Simulation summary

O at a vacancy of Cu near Cu on Al's site in Cu₃Al (No. 59) (a < b setting) was studied in DFT-r2SCAN, where its Δr(O, nearest ideal Cu site) equals 1.58 Å.